Calculated properties

MnIr<sub>4</sub> (I4/m, No. 87) | r2SCAN meta-GGA | electric field gradient V<sub>zz</sub> at Mn: 0.53 ×10²¹ V/m² | (V<sub>xx</sub> − V<sub>yy</sub>)/V<sub>zz</sub> at the Mn site: 0.00 | Mn quadrupolar coupling constant C<sub>Q</sub> (absolute value): 4.24 MHz | highest-frequency Mn NQR line: 1.27 MHz